Relaxed structures from a DFT study of Li on Ga's site next to Mg on Ga's site in GaN (P63mc)

They can include metastable forms and reference structures, such as a clean host or a free molecule. Learned potentials proposed many of the starting structures, and made any amorphous part.

A periodic cell (Ga148LiMgN150, charge -1, net moment 2 μB), relaxed in HSE06:
300
Lattice="15.9242 0 0 -7.9621 13.7908 0 0 0 15.534" pbc="T T T"
Ga 3.181 1.843 0.001
Ga 9.558 1.845 0.002
Ga 12.741 1.838 0.001
Ga 7.962 4.597 -0.001
Ga 11.143 4.59 0.002
Ga 0.012 7.297 0.001
Ga 1.649 10.132 0.001
Ga 7.956 10.114 0.001
N 0.001 1.837 1.953
N 3.184 1.839 1.955
N 6.37 1.84 1.952
N 9.557 1.841 1.956
N 12.741 1.838 1.955
N -1.593 4.591 1.954
N 1.594 4.592 1.954
N 4.777 4.597 1.953
N 7.962 4.597 1.954
N 11.146 4.594 1.956
N -3.188 7.349 1.956
N 0.003 7.342 1.961
N 3.186 7.354 1.952
N 6.37 7.355 1.953
N 9.553 7.354 1.952
N -4.779 10.111 1.952
N -1.586 10.109 2.01
N 1.605 10.117 1.961
N 4.782 10.114 1.954
N 7.962 10.114 1.955
N -6.369 12.871 1.952
N -3.184 12.874 1.952
N 0.004 12.877 1.956
N 3.19 12.875 1.954
N 6.372 12.872 1.953
Ga 1.593 0.918 2.587
Ga 4.779 0.916 2.586
Ga 7.962 0.919 2.587
Ga 11.148 0.92 2.589
Ga 14.333 0.919 2.589
Ga 0 3.676 2.587
Ga 3.185 3.676 2.589
Ga 6.369 3.677 2.587
Ga 9.554 3.678 2.59
Ga 12.739 3.676 2.589
Ga -1.596 6.434 2.587
Ga 1.596 6.432 2.59
Ga 4.777 6.436 2.587
Ga 7.962 6.436 2.587
Ga 11.148 6.436 2.587
Ga -3.169 9.198 2.583
Ga -0.007 9.198 2.582
Ga 3.19 9.193 2.59
Ga 6.371 9.194 2.589
Ga 9.558 9.194 2.586
Ga -4.772 11.949 2.581
Ga -1.588 11.936 2.583
Ga 1.592 11.956 2.587
Ga 4.778 11.952 2.587
Ga 7.964 11.952 2.587
N 1.592 0.92 4.541
N 4.777 0.922 4.541
N 7.963 0.923 4.541
N 11.148 0.92 4.543
N 14.332 0.919 4.543
N 0 3.676 4.542
N 3.185 3.678 4.543
N 6.369 3.679 4.541
N 9.553 3.678 4.543
N 12.739 3.677 4.543
N -1.592 6.434 4.542
N 1.595 6.433 4.543
N 4.777 6.436 4.541
N 7.961 6.436 4.541
N 11.144 6.433 4.541
N -3.191 9.189 4.549
N 0.01 9.188 4.548
N 3.189 9.193 4.543
N 6.37 9.194 4.543
N 9.552 9.193 4.541
N -4.778 11.952 4.539
N -1.591 11.959 4.549
N 1.594 11.953 4.542
N 4.779 11.952 4.542
N 7.962 11.952 4.541
Ga 0 1.839 5.178
Ga 3.185 1.839 5.176
Ga 6.37 1.84 5.175
Ga 9.555 1.839 5.177
Ga 12.739 1.839 5.178
Ga -1.592 4.597 5.177
Ga 1.592 4.597 5.179
Ga 4.777 4.598 5.177
Ga 7.961 4.598 5.177
Ga 11.147 4.597 5.177
Ga -3.186 7.354 5.174
Ga 0.002 7.355 5.178
Ga 3.184 7.355 5.179
Ga 6.369 7.355 5.177
Ga 9.554 7.355 5.175
Ga -4.777 10.112 5.172
Ga -1.589 10.111 5.162
Ga 1.593 10.112 5.178
Ga 4.777 10.114 5.179
Ga 7.962 10.113 5.176
Ga -6.369 12.871 5.174
Ga -3.184 12.872 5.172
Ga 0.001 12.873 5.174
Ga 3.185 12.871 5.177
Ga 6.369 12.871 5.178
N -0.001 1.839 7.131
N 3.183 1.841 7.129
N 6.369 1.841 7.128
N 9.555 1.84 7.129
N 12.739 1.839 7.131
N -1.593 4.596 7.129
N 1.591 4.598 7.131
N 4.776 4.599 7.13
N 7.96 4.598 7.13
N 11.146 4.596 7.129
N -3.187 7.35 7.126
N -0.001 7.355 7.13
N 3.183 7.356 7.13
N 6.368 7.355 7.13
N 9.552 7.354 7.128
N -4.782 10.115 7.126
N -1.592 10.113 7.125
N 1.593 10.114 7.13
N 4.776 10.114 7.131
N 7.959 10.114 7.129
N -6.372 12.873 7.128
N -3.189 12.875 7.126
N 0.003 12.875 7.126
N 3.186 12.872 7.129
N 6.369 12.872 7.131
Ga -3.187 9.191 7.75
Ga -1.591 11.955 7.75
Ga 1.591 0.92 7.766
Ga 4.776 0.922 7.763
Ga 7.962 0.921 7.764
Ga 11.146 0.919 7.767
Ga 14.331 0.92 7.768
Ga -0.001 3.68 7.769
Ga 3.182 3.68 7.767
Ga 6.368 3.679 7.767
Ga 9.554 3.678 7.766
Ga 12.74 3.678 7.767
Ga -1.591 6.436 7.768
Ga 1.59 6.438 7.773
Ga 4.773 6.438 7.769
Ga 7.96 6.437 7.767
Ga 11.146 6.435 7.764
Ga 0.002 9.193 7.771
Ga 3.181 9.195 7.773
Ga 6.366 9.195 7.767
Ga 9.552 9.193 7.763
Ga -4.779 11.953 7.76
Ga 1.593 11.951 7.768
Ga 4.775 11.952 7.769
Ga 7.961 11.953 7.766
N 1.591 0.92 9.718
N 4.776 0.925 9.714
N 7.961 0.926 9.715
N 11.146 0.921 9.718
N 14.331 0.92 9.72
N -0.002 3.679 9.72
N 3.183 3.68 9.718
N 6.367 3.68 9.719
N 9.552 3.679 9.717
N 12.738 3.677 9.718
N -1.597 6.434 9.711
N 1.591 6.438 9.717
N 4.775 6.437 9.72
N 7.959 6.437 9.719
N 11.141 6.434 9.715
N -3.194 9.189 9.702
N -0.001 9.195 9.726
N 3.182 9.194 9.717
N 6.367 9.194 9.718
N 9.549 9.192 9.714
N -4.78 11.953 9.712
N -1.593 11.963 9.702
N 1.592 11.957 9.711
N 4.775 11.953 9.72
N 7.961 11.953 9.718
Ga -3.184 7.349 10.349
Ga -4.781 10.113 10.344
Ga -1.593 10.114 10.301
Ga -3.187 12.875 10.344
Ga 0.006 12.874 10.349
Ga -0.001 1.842 10.357
Ga 3.183 1.842 10.354
Ga 6.369 1.841 10.355
Ga 9.555 1.84 10.354
Ga 12.738 1.84 10.357
Ga -1.594 4.602 10.362
Ga 1.59 4.604 10.361
Ga 4.774 4.6 10.357
Ga 7.96 4.598 10.355
Ga 11.146 4.596 10.354
Ga -0.005 7.352 10.4
Ga 3.178 7.359 10.361
Ga 6.365 7.357 10.357
Ga 9.553 7.355 10.355
Ga 1.593 10.119 10.4
Ga 4.77 10.112 10.361
Ga 7.958 10.113 10.354
Ga -6.371 12.872 10.355
Ga 3.18 12.871 10.362
Ga 6.367 12.871 10.357
N -1.799 10.232 12.24
N 0 1.836 12.309
N 3.183 1.839 12.305
N 6.37 1.842 12.308
N 9.558 1.846 12.305
N 12.74 1.838 12.308
N -1.605 4.578 12.311
N 1.599 4.585 12.309
N 4.777 4.598 12.309
N 7.961 4.598 12.308
N 11.142 4.59 12.305
N -3.194 7.333 12.295
N -0.016 7.291 12.304
N 3.183 7.356 12.311
N 6.368 7.354 12.309
N 9.552 7.353 12.308
N -4.797 10.118 12.291
N 4.791 10.114 12.309
N 7.961 10.115 12.305
N 1.64 10.16 12.304
N -6.37 12.872 12.307
N -3.199 12.886 12.291
N 0.014 12.891 12.295
N 3.194 12.892 12.311
N 6.372 12.872 12.309
Ga 1.592 0.92 12.944
Ga 4.774 0.932 12.947
Ga 7.97 0.928 12.947
Ga 11.149 0.924 12.945
Ga 14.331 0.92 12.943
Ga -0.002 3.682 12.94
Ga 3.183 3.68 12.944
Ga 6.368 3.681 12.945
Ga 9.553 3.679 12.945
Ga 12.737 3.674 12.945
Ga -1.576 6.437 12.94
Ga 1.565 6.449 12.933
Ga 4.767 6.441 12.944
Ga 7.958 6.436 12.945
Ga 11.144 6.424 12.947
Li 0.096 9.139 12.858
Ga 3.16 9.211 12.933
Ga 6.367 9.194 12.944
Ga 9.542 9.191 12.947
Ga 1.599 11.937 12.94
Ga -4.777 11.952 12.945
Ga 4.773 11.952 12.94
Ga 7.961 11.952 12.944
Ga -3.249 9.142 12.971
Ga -1.579 12.034 12.971
N 1.591 0.919 14.898
N 4.767 0.942 14.896
N 7.974 0.942 14.898
N 11.15 0.926 14.9
N 14.332 0.919 14.898
N -0.001 3.673 14.898
N 3.188 3.676 14.898
N 6.369 3.681 14.898
N 9.552 3.679 14.898
N 12.735 3.671 14.9
N -1.6 6.422 14.903
N 1.609 6.411 14.896
N 4.779 6.435 14.899
N 7.959 6.434 14.898
N 11.133 6.414 14.898
N -3.279 9.137 14.868
N 3.214 9.192 14.896
N 6.373 9.192 14.898
N 9.529 9.192 14.896
N -4.777 11.952 14.896
N 1.601 11.966 14.903
N 4.781 11.955 14.898
N 7.962 11.953 14.898
N -1.59 12.062 14.868
N 0.08 9.148 15.051
Ga 0 1.838 15.532
Ga 6.371 1.84 15.529
Ga -1.597 4.591 15.531
Ga 1.597 4.587 15.53
Ga 4.777 4.598 15.532
Ga -3.197 7.351 15.53
Ga 3.184 7.356 15.527
Ga 6.369 7.355 15.532
Ga 9.554 7.353 15.529
Ga -4.787 10.099 15.527
Mg -1.648 10.145 15.491
Ga 4.788 10.115 15.53
Ga -6.366 12.869 15.531
Ga -3.178 12.887 15.527
Ga -0.002 12.884 15.53
Ga 3.187 12.879 15.531
Ga 6.371 12.872 15.532

A periodic cell (Ga148LiMgN150, charge -2, net moment 1 μB), relaxed in HSE06:
300
Lattice="15.9242 0 0 -7.9621 13.7908 0 0 0 15.534" pbc="T T T"
Ga 3.182 1.842 0
Ga 9.556 1.843 -0.001
Ga 12.739 1.839 0
Ga 11.144 4.593 -0.001
Ga 7.958 10.114 0
N -4.782 10.113 1.949
N -3.187 12.875 1.949
N 0 1.837 1.954
N 3.183 1.839 1.957
N 6.37 1.84 1.952
N 9.557 1.841 1.956
N 12.741 1.838 1.956
N -1.593 4.591 1.953
N 1.595 4.591 1.955
N 4.778 4.596 1.955
N 7.962 4.597 1.955
N 11.146 4.594 1.957
N -3.188 7.349 1.951
N 0.004 7.339 1.961
N 3.187 7.353 1.953
N 6.371 7.355 1.955
N 9.553 7.354 1.952
N -1.588 10.111 2
N 1.608 10.118 1.961
N 4.783 10.114 1.955
N 7.961 10.114 1.957
N -6.371 12.872 1.952
N 0.003 12.877 1.951
N 3.189 12.875 1.953
N 6.371 12.872 1.954
Ga 1.593 0.917 2.587
Ga 4.778 0.914 2.583
Ga 7.961 0.915 2.583
Ga 11.147 0.919 2.588
Ga 14.332 0.919 2.588
Ga -0.001 3.678 2.586
Ga 3.185 3.676 2.589
Ga 6.37 3.675 2.587
Ga 9.555 3.677 2.59
Ga 12.74 3.678 2.588
Ga -1.597 6.437 2.583
Ga 1.595 6.433 2.589
Ga 4.777 6.436 2.587
Ga 7.964 6.437 2.587
Ga 11.15 6.438 2.583
Ga -3.168 9.2 2.573
Ga -0.01 9.2 2.57
Ga 3.188 9.193 2.589
Ga 6.371 9.194 2.589
Ga 9.56 9.196 2.583
Ga -4.771 11.948 2.577
Ga -1.59 11.934 2.573
Ga 1.589 11.955 2.583
Ga 4.777 11.952 2.586
Ga 7.964 11.953 2.587
N 1.591 0.92 4.542
N 4.776 0.922 4.54
N 7.963 0.922 4.54
N 11.147 0.92 4.543
N 14.332 0.919 4.543
N 0 3.676 4.542
N 3.185 3.677 4.544
N 6.37 3.678 4.542
N 9.554 3.678 4.544
N 12.739 3.677 4.543
N -1.593 6.434 4.54
N 1.595 6.432 4.543
N 4.778 6.435 4.542
N 7.961 6.435 4.542
N 11.145 6.433 4.54
N -3.191 9.19 4.543
N 0.009 9.188 4.54
N 3.189 9.193 4.543
N 6.37 9.193 4.544
N 9.552 9.193 4.54
N -4.778 11.953 4.537
N -1.592 11.959 4.543
N 1.594 11.953 4.54
N 4.778 11.952 4.542
N 7.961 11.953 4.542
Ga 0 1.84 5.179
Ga 3.185 1.838 5.177
Ga 6.37 1.837 5.176
Ga 9.553 1.838 5.178
Ga 12.739 1.839 5.179
Ga -1.592 4.6 5.178
Ga 1.592 4.598 5.18
Ga 4.777 4.597 5.178
Ga 7.962 4.597 5.178
Ga 11.147 4.598 5.177
Ga -3.185 7.358 5.175
Ga 0.001 7.359 5.177
Ga 3.184 7.355 5.179
Ga 6.369 7.355 5.179
Ga 9.556 7.356 5.176
Ga -4.774 10.112 5.173
Ga -1.589 10.111 5.16
Ga 1.589 10.111 5.177
Ga 4.776 10.113 5.18
Ga 7.963 10.113 5.177
Ga -6.367 12.87 5.176
Ga -3.182 12.869 5.173
Ga -0.002 12.87 5.175
Ga 3.182 12.87 5.178
Ga 6.369 12.871 5.179
N -0.001 1.84 7.132
N 3.183 1.84 7.129
N 6.369 1.84 7.128
N 9.554 1.839 7.13
N 12.739 1.839 7.132
N -1.593 4.596 7.128
N 1.591 4.597 7.13
N 4.777 4.598 7.131
N 7.961 4.597 7.131
N 11.146 4.596 7.13
N -3.186 7.353 7.125
N 0 7.356 7.127
N 3.185 7.355 7.128
N 6.369 7.355 7.131
N 9.553 7.355 7.128
N -4.78 10.114 7.125
N -1.591 10.113 7.117
N 1.591 10.113 7.127
N 4.776 10.114 7.13
N 7.96 10.114 7.129
N -6.372 12.873 7.128
N -3.187 12.873 7.125
N 0.001 12.873 7.125
N 3.185 12.872 7.128
N 6.368 12.872 7.132
Ga 1.592 0.919 7.769
Ga 4.777 0.917 7.766
Ga 7.961 0.916 7.767
Ga 11.145 0.917 7.77
Ga 14.331 0.92 7.77
Ga -0.001 3.681 7.772
Ga 3.182 3.679 7.77
Ga 6.368 3.677 7.769
Ga 9.555 3.677 7.768
Ga 12.74 3.68 7.77
Ga -1.591 6.44 7.771
Ga 1.588 6.44 7.774
Ga 4.773 6.438 7.771
Ga 7.962 6.437 7.769
Ga 11.149 6.438 7.767
Ga -3.18 9.196 7.766
Ga -0.004 9.196 7.786
Ga 3.178 9.195 7.774
Ga 6.367 9.195 7.77
Ga 9.556 9.195 7.766
Ga -1.592 11.946 7.766
Ga 1.59 11.948 7.771
Ga -4.776 11.951 7.766
Ga 4.774 11.951 7.772
Ga 7.962 11.952 7.768
N 1.59 0.921 9.719
N 4.775 0.924 9.714
N 7.961 0.924 9.715
N 11.146 0.92 9.719
N 14.331 0.92 9.721
N -0.002 3.679 9.721
N 3.184 3.679 9.719
N 6.369 3.679 9.72
N 9.553 3.678 9.719
N 12.738 3.678 9.719
N -1.596 6.435 9.71
N 1.595 6.436 9.714
N 4.778 6.435 9.72
N 7.961 6.436 9.72
N 11.142 6.434 9.715
N -3.191 9.192 9.706
N -0.006 9.197 9.725
N 3.185 9.191 9.714
N 6.368 9.194 9.719
N 9.549 9.193 9.714
N -4.781 11.954 9.712
N -1.594 11.958 9.706
N 1.592 11.955 9.71
N 4.775 11.952 9.721
N 7.96 11.953 9.719
Ga -0.001 1.843 10.36
Ga 3.185 1.84 10.358
Ga 6.369 1.836 10.358
Ga 9.552 1.837 10.358
Ga 12.736 1.84 10.359
Ga -1.594 4.608 10.366
Ga 1.59 4.607 10.364
Ga 4.775 4.598 10.359
Ga 7.961 4.597 10.357
Ga 11.147 4.6 10.358
Ga -3.181 7.359 10.356
Ga -0.003 7.362 10.404
Ga 3.178 7.359 10.362
Ga 6.367 7.356 10.359
Ga 9.556 7.357 10.358
Ga -4.774 10.111 10.358
Ga -1.599 10.117 10.41
Ga 1.585 10.112 10.404
Ga 4.768 10.11 10.364
Ga 7.961 10.112 10.358
Ga -6.368 12.87 10.359
Ga -3.181 12.869 10.358
Ga -0.002 12.866 10.356
Ga 3.175 12.867 10.366
Ga 6.366 12.87 10.36
N -0.002 1.839 12.311
N 3.181 1.843 12.307
N 6.369 1.843 12.309
N 9.554 1.845 12.308
N 12.738 1.84 12.31
N -1.606 4.581 12.313
N 1.603 4.581 12.311
N 4.78 4.596 12.311
N 7.961 4.597 12.309
N 11.141 4.594 12.308
N -3.193 7.344 12.296
N -0.001 7.278 12.301
N 3.191 7.351 12.31
N 6.371 7.353 12.311
N 9.55 7.353 12.309
N -4.813 10.117 12.296
N 4.797 10.112 12.311
N 7.956 10.114 12.307
N -1.682 10.165 12.302
N 1.659 10.152 12.301
N -6.376 12.875 12.309
N -3.206 12.901 12.296
N 0.006 12.884 12.296
N 3.192 12.891 12.313
N 6.369 12.873 12.311
Li -0.021 9.206 12.754
Ga 1.592 0.921 12.943
Ga 4.773 0.921 12.946
Ga 7.962 0.911 12.945
Ga 11.145 0.921 12.944
Ga 14.329 0.921 12.943
Ga -0.002 3.687 12.939
Ga 3.184 3.677 12.944
Ga 6.37 3.677 12.945
Ga 9.554 3.678 12.945
Ga 12.737 3.678 12.944
Ga 4.77 6.439 12.944
Ga 7.963 6.436 12.945
Ga 11.154 6.44 12.945
Ga -1.572 6.456 12.932
Ga 1.567 6.451 12.93
Ga -3.181 9.203 12.938
Ga 3.159 9.208 12.93
Ga 6.369 9.194 12.944
Ga 9.551 9.196 12.946
Ga -4.77 11.948 12.936
Ga -1.598 11.944 12.938
Ga 1.585 11.924 12.932
Ga 4.768 11.949 12.939
Ga 7.961 11.951 12.943
N 1.589 0.921 14.899
N 4.765 0.946 14.899
N 7.974 0.943 14.898
N 11.15 0.926 14.901
N 14.331 0.92 14.899
N -0.001 3.674 14.899
N 3.189 3.675 14.9
N 6.371 3.681 14.9
N 9.553 3.678 14.9
N 12.735 3.671 14.901
N -1.599 6.423 14.9
N 1.614 6.407 14.897
N 4.782 6.433 14.9
N 7.959 6.433 14.9
N 11.133 6.414 14.898
N -3.285 9.14 14.86
N 3.221 9.189 14.897
N 6.374 9.191 14.9
N 9.525 9.191 14.899
N -4.781 11.954 14.894
N 1.6 11.964 14.9
N 4.78 11.955 14.899
N 7.959 11.954 14.899
N -1.596 12.066 14.86
N 0.085 9.144 15.091
Ga -0.001 1.839 15.531
Ga 6.37 1.837 15.527
Ga -1.598 4.596 15.527
Ga 1.598 4.587 15.529
Ga 4.778 4.597 15.531
Ga 7.962 4.597 15.532
Ga 0.015 7.296 15.528
Ga -3.196 7.363 15.516
Ga 3.184 7.355 15.526
Ga 6.37 7.355 15.531
Ga 9.557 7.355 15.527
Ga -4.782 10.098 15.516
Mg -1.642 10.142 15.459
Ga 1.651 10.129 15.528
Ga 4.789 10.113 15.529
Ga -6.364 12.868 15.527
Ga -3.174 12.883 15.516
Ga -0.013 12.877 15.516
Ga 3.183 12.876 15.527
Ga 6.369 12.872 15.531

A periodic cell (Ga148LiMgN150, charge -3), relaxed in HSE06:
300
Lattice="15.9242 0 0 -7.9621 13.7908 0 0 0 15.534" pbc="T T T"
Ga 3.183 1.843 0.001
Ga 9.556 1.839 -0.001
Ga 12.739 1.839 0
Ga 7.962 4.597 -0.001
Ga 11.147 4.595 -0.001
Ga 7.958 10.113 0.001
N -0.001 1.837 1.955
N 3.182 1.84 1.959
N 6.369 1.841 1.954
N 9.556 1.842 1.958
N 12.74 1.838 1.958
N -1.595 4.589 1.954
N 1.595 4.588 1.956
N 4.778 4.596 1.956
N 7.962 4.597 1.957
N 11.145 4.594 1.958
N -3.189 7.35 1.953
N 0.003 7.33 1.966
N 3.188 7.353 1.952
N 6.371 7.355 1.956
N 9.552 7.354 1.954
N -4.787 10.114 1.953
N -1.605 10.12 2.026
N 1.615 10.123 1.966
N 4.786 10.115 1.956
N 7.96 10.115 1.959
N -6.372 12.873 1.954
N -3.19 12.88 1.953
N 0.002 12.878 1.952
N 3.19 12.877 1.954
N 6.371 12.873 1.955
Ga -0.01 9.2 2.53
Ga 1.592 0.918 2.587
Ga 4.777 0.914 2.584
Ga 7.962 0.912 2.582
Ga 11.147 0.917 2.586
Ga 14.332 0.919 2.588
Ga -0.001 3.68 2.584
Ga 3.183 3.678 2.588
Ga 6.369 3.676 2.587
Ga 9.555 3.677 2.589
Ga 12.741 3.679 2.586
Ga -1.588 6.441 2.576
Ga 1.586 6.438 2.58
Ga 4.772 6.439 2.583
Ga 7.963 6.437 2.587
Ga 11.153 6.44 2.582
Ga -3.169 9.203 2.575
Ga 3.18 9.198 2.579
Ga 6.369 9.195 2.588
Ga 9.559 9.196 2.584
Ga -4.771 11.948 2.578
Ga -1.592 11.934 2.575
Ga 1.59 11.946 2.575
Ga 4.774 11.951 2.584
Ga 7.963 11.953 2.587
N 1.591 0.92 4.544
N 4.776 0.924 4.542
N 7.963 0.925 4.54
N 11.148 0.922 4.543
N 14.332 0.919 4.545
N 0 3.675 4.542
N 3.186 3.677 4.544
N 6.37 3.679 4.543
N 9.553 3.678 4.545
N 12.738 3.676 4.543
N -1.596 6.432 4.54
N 1.598 6.43 4.541
N 4.781 6.434 4.54
N 7.961 6.435 4.543
N 11.142 6.432 4.54
N -3.198 9.188 4.548
N 0.008 9.189 4.528
N 3.193 9.192 4.541
N 6.371 9.193 4.544
N 9.55 9.193 4.542
N -4.78 11.953 4.539
N -1.594 11.966 4.548
N 1.594 11.958 4.54
N 4.779 11.953 4.541
N 7.961 11.953 4.544
Ga -1.587 10.11 5.145
Ga 0 1.841 5.18
Ga 3.186 1.839 5.178
Ga 6.37 1.837 5.176
Ga 9.553 1.838 5.177
Ga 12.738 1.84 5.18
Ga -1.592 4.601 5.175
Ga 1.592 4.6 5.177
Ga 4.777 4.598 5.178
Ga 7.962 4.597 5.179
Ga 11.147 4.599 5.177
Ga -3.185 7.357 5.172
Ga 0.001 7.363 5.162
Ga 3.184 7.356 5.173
Ga 6.368 7.355 5.178
Ga 9.556 7.356 5.176
Ga -4.775 10.112 5.175
Ga 1.586 10.109 5.162
Ga 4.775 10.112 5.176
Ga 7.962 10.113 5.178
Ga -6.367 12.87 5.177
Ga -3.182 12.87 5.175
Ga -0.001 12.871 5.172
Ga 3.181 12.869 5.175
Ga 6.368 12.871 5.18
N -0.001 1.839 7.133
N 3.183 1.84 7.131
N 6.369 1.841 7.129
N 9.555 1.84 7.131
N 12.739 1.839 7.132
N -1.593 4.594 7.126
N 1.592 4.594 7.128
N 4.777 4.597 7.131
N 7.961 4.597 7.133
N 11.146 4.596 7.131
N -3.188 7.352 7.123
N 0 7.354 7.116
N 3.187 7.354 7.122
N 6.369 7.355 7.131
N 9.553 7.355 7.129
N -4.782 10.115 7.127
N -1.593 10.113 7.108
N 1.593 10.114 7.116
N 4.779 10.115 7.128
N 7.961 10.114 7.131
N -6.372 12.873 7.131
N -3.189 12.874 7.127
N 0.001 12.876 7.123
N 3.188 12.873 7.126
N 6.369 12.872 7.133
Ga 1.592 0.92 7.771
Ga 4.777 0.917 7.77
Ga 7.961 0.915 7.769
Ga 11.146 0.916 7.771
Ga 14.331 0.92 7.772
Ga -0.001 3.682 7.773
Ga 3.182 3.68 7.771
Ga 6.368 3.677 7.771
Ga 9.556 3.677 7.771
Ga 12.742 3.68 7.771
Ga -1.59 6.441 7.765
Ga 1.588 6.441 7.766
Ga 4.772 6.439 7.771
Ga 7.962 6.438 7.771
Ga 11.151 6.439 7.769
Ga -3.177 9.196 7.763
Ga -0.004 9.196 7.773
Ga 3.178 9.195 7.766
Ga 6.366 9.196 7.771
Ga 9.557 9.195 7.77
Ga -1.591 11.944 7.762
Ga 1.59 11.947 7.765
Ga -4.775 11.951 7.769
Ga 4.773 11.951 7.773
Ga 7.962 11.952 7.771
N 1.591 0.92 9.721
N 4.776 0.923 9.717
N 7.961 0.925 9.716
N 11.147 0.92 9.72
N 14.331 0.92 9.723
N -0.001 3.68 9.721
N 3.184 3.678 9.72
N 6.369 3.678 9.722
N 9.554 3.678 9.721
N 12.739 3.677 9.72
N -1.599 6.433 9.7
N 1.599 6.435 9.702
N 4.779 6.435 9.72
N 7.961 6.436 9.722
N 11.142 6.434 9.717
N -3.19 9.19 9.7
N -0.003 9.196 9.705
N 3.189 9.189 9.702
N 6.369 9.194 9.72
N 9.551 9.193 9.717
N -4.779 11.953 9.715
N -1.592 11.958 9.7
N 1.591 11.959 9.699
N 4.775 11.952 9.721
N 7.961 11.953 9.721
Ga 0 1.845 10.363
Ga 3.186 1.84 10.362
Ga 6.369 1.835 10.361
Ga 9.553 1.836 10.361
Ga 12.736 1.841 10.362
Ga -1.592 4.613 10.369
Ga 1.59 4.612 10.368
Ga 4.774 4.599 10.361
Ga 7.962 4.597 10.36
Ga 11.149 4.6 10.361
Ga -3.177 7.361 10.357
Ga -0.002 7.365 10.397
Ga 3.175 7.361 10.362
Ga 6.366 7.357 10.361
Ga 9.558 7.357 10.361
Ga -4.766 10.109 10.363
Ga -1.588 10.111 10.41
Ga 1.583 10.11 10.397
Ga 4.763 10.108 10.368
Ga 7.962 10.111 10.362
Ga -6.366 12.869 10.362
Ga -3.176 12.864 10.363
Ga -0.001 12.862 10.357
Ga 3.171 12.863 10.368
Ga 6.364 12.869 10.363
N -0.001 1.838 12.312
N 3.183 1.842 12.31
N 6.37 1.843 12.311
N 9.554 1.845 12.31
N 12.737 1.84 12.312
N -1.607 4.579 12.312
N 1.606 4.58 12.311
N 4.781 4.596 12.312
N 7.962 4.597 12.311
N 11.142 4.595 12.31
N -3.192 7.345 12.295
N 0 7.256 12.27
N 3.19 7.352 12.307
N 6.372 7.352 12.312
N 9.551 7.352 12.311
N -4.81 10.115 12.299
N 4.799 10.11 12.311
N 7.958 10.113 12.31
N -1.682 10.165 12.286
N 1.678 10.163 12.27
N -6.375 12.874 12.311
N -3.203 12.899 12.299
N 0.005 12.883 12.295
N 3.193 12.893 12.312
N 6.369 12.873 12.312
Ga 1.593 0.921 12.945
Ga 4.775 0.917 12.949
Ga 7.962 0.905 12.947
Ga 11.145 0.918 12.948
Ga 14.329 0.921 12.945
Ga -0.001 3.692 12.94
Ga 3.182 3.679 12.948
Ga 6.369 3.676 12.948
Ga 9.555 3.677 12.948
Ga 12.74 3.68 12.948
Ga 4.765 6.443 12.947
Ga 7.963 6.437 12.948
Ga 11.16 6.443 12.948
Ga -1.562 6.465 12.937
Ga 1.558 6.461 12.94
Ga -3.162 9.206 12.947
Ga 3.145 9.21 12.939
Ga 6.367 9.195 12.948
Ga 9.555 9.197 12.949
Ga -4.766 11.945 12.938
Ga -1.591 11.926 12.947
Ga 1.582 11.911 12.937
Ga 4.764 11.946 12.94
Ga 7.961 11.951 12.945
Li 0.007 9.189 12.956
N 1.589 0.921 14.901
N 4.764 0.944 14.902
N 7.973 0.941 14.9
N 11.151 0.924 14.904
N 14.331 0.92 14.901
N -0.001 3.673 14.899
N 3.188 3.674 14.903
N 6.371 3.681 14.902
N 9.554 3.678 14.902
N 12.737 3.672 14.904
N -1.597 6.426 14.9
N 1.611 6.406 14.899
N 4.782 6.433 14.902
N 7.96 6.434 14.902
N 11.134 6.416 14.9
N -3.277 9.146 14.866
N 0.074 9.151 14.949
N 3.22 9.192 14.899
N 6.375 9.193 14.903
N 9.527 9.193 14.902
N -4.783 11.955 14.896
N 1.599 11.961 14.899
N 4.781 11.955 14.899
N 7.959 11.954 14.901
N -1.597 12.056 14.866
Ga -0.001 1.842 15.531
Ga 6.371 1.834 15.528
Ga -1.591 4.611 15.526
Ga 1.593 4.6 15.529
Ga 4.775 4.599 15.531
Ga -3.183 7.368 15.514
Ga 0.015 7.4 15.497
Ga 3.172 7.363 15.519
Ga 6.367 7.356 15.531
Ga 9.559 7.357 15.528
Ga -4.771 10.098 15.518
Mg -1.57 10.1 15.47
Ga 1.561 10.078 15.496
Ga 4.775 10.111 15.528
Ga -6.364 12.868 15.529
Ga -3.168 12.874 15.518
Ga -0.01 12.864 15.513
Ga 3.173 12.863 15.526
Ga 6.366 12.871 15.531
